Simulation summary

| Crystal | Case | Method | Remark | Hf 4f7/2 CLS relative to the substrate component [eV] |
|---|---|---|---|---|
| hydroxylated monoclinic HfO2 (-111) facet with 2.3 terminal OH and 2.3 μ-OH groups per nm² | surface Hf atom (bonded to 6 O, and to N of the adsorbate; 1.7 Å below the adsorbate-free surface's top heavy atom; one of 2 alike) beside intact adsorbed Hf(NEtMe)4, surface coverage 0.76 nm⁻² | PBEsol ΔSCF on r2SCAN+rVV10 geometries | its lab check passed, but had no case like this; less sure for a transition metal in a compound | -0.07 |